{"compound": "t-ZrO₂:Cd (P42/nmc) with 6.25% Cd on the cation sublattice and 3.12% charge-compensating V_O on the O sublattice", "system": "cell and ions relaxed to zero stress, single Zr₃₀Cd₂O₆₂ SQS cell", "method": "r²SCAN+rVV10", "mean Z* of Cd [e]": 2.58, "mean Z* of Zr [e]": 5.41, "mean Z* of O [e]": -2.70}